Computed values

α-cristobalite SiO2(101) with 4.9 single silanols per nm², band of the O-H stretch of OH bonded to Si (one mode per cell) at the reacting site after the step O-H* + SiH2I2 → O-SiH2I* + HI, 1.6 nm² cell; rev-vdW-DF2 (remark: the product may have lower forms); d$_{avg}$ of the bonds involved in the stretching mode: 0.971 Å
bare Si(100), with buckled dimers (p(2×2)), band of the symmetric Hf-C stretch of CH bonded to two C and Hf (one mode per cell) at the reacting site after the step HfCp(NMe2)3 → Hf(C5H5)(NMe2)2* + NMe2*, 1.2 nm² cell; DFT-PBEsol (remark: the product may have lower forms); d$_{avg}$ of the bonds involved in the stretching mode: 2.438 Å
(0001) surface of β-Si$_{3}$N$_{4}$ bearing 6.0 NH$_{2}$ and 6.0 NH per square nanometer, band of the antisymmetric N-H stretch of NH2 bonded to Si (one mode per cell) at the reacting site after the step N-H* + HfBr4 → N-HfBr3* + HBr, 1.5 nm² cell; DFT-PBEsol (remark: the product may have lower forms); d$_{avg}$ of the bonds involved in the stretching mode: 1.022 Å
hydroxylated α-Al2O3(0001), with 15.3 bridging OH per nm², band of the Si-O stretch of O bonded to two Al and Si (mixed with the bend of OH bonded to two Al; skeletal bend at Si bonded to three C and O; one mode per cell) at the reacting site before the step O-SiMe3* + Al2Me6 → O-Al2Me5* + SiMe4 (earlier: SiMe3(NMe2) binds at O-H and loses NMe2 as HNMe2), 1.4 nm² cell; r2SCAN+rVV10; d$_{avg}$ of the bonds involved in the stretching mode: 1.650 Å; Cartesian spring constant between the bonded atoms along the internuclear axis: 22.7 eV/Å²; contribution of the assigned motion to the band: 33 %
hydroxylated monoclinic HfO$_{2}$($\bar{1}$11) slab carrying 2.3 bridging and 2.3 terminal OH groups per square nanometer, band of the O-H stretch of hydrogen-bonded OH bonded to two Hf (the lower in wavenumber of 2 such; one mode per cell) at the reacting site after the step O-H* + Si2Cl6 → O-Si(SiCl3)Cl2* + HCl (SiCl3 = trichlorosilyl), 1.3 nm² cell; r2SCAN+rVV10 (remark: the product may have lower forms); d$_{avg}$ of the bonds involved in the stretching mode: 0.990 Å; Cartesian spring constant between the bonded atoms along the internuclear axis: 36.6 eV/Å²; H···O hydrogen-bond length: 1.78 Å
clean (110) surface of molybdenum, band of the antisymmetric C-H stretch of CH3 bonded to Pt (2 modes per cell) at the reacting site after the step Pt(MeCp)Me3 → Pt(MeCp)Me2* + Me*, 1.1 nm² cell; DFT-PBEsol (remark: other bonds also changed, which the equation doesn't show; the product may have lower forms); d$_{avg}$ of the bonds involved in the stretching mode: 1.104 Å
Ru(0001) + 1/4 ML O (hcp hollows, 2×2), band of the C-H stretch of CH bonded to two C and Ru (8 modes per cell) at the reacting site after the step RuCp2 → C10H9Ru* + H* (RuCp2 dissociates at a C-H bond of a ring), 1.0 nm² cell; DFT-PBEsol (remark: the product may have lower forms); d$_{avg}$ of the bonds involved in the stretching mode: 1.091 Å
a-InGaZnO$_{4}$ (6.9 OH/nm²), band of the Ga-O stretch of O bonded to Ga and Si (mixed with the antisymmetric Si-O stretch of O bonded to Ga and Si; the higher in wavenumber of 2 such; one mode per cell) at the reacting site after the step O-H* + O-SiMe2(NMe2)* → (O)2SiMe2* + HNMe2 (earlier: SiMe2(NMe2)2 binds at O-H and loses NMe2 as HNMe2), 1.2 nm² cell; r2SCAN+rVV10 (remark: one small patch, and a learned potential made the glass; the product may have lower forms); d$_{avg}$ of the bonds involved in the stretching mode: 1.791 Å; Cartesian spring constant between the bonded atoms along the internuclear axis: 18.3 eV/Å²; contribution of the assigned motion to the band: 63 %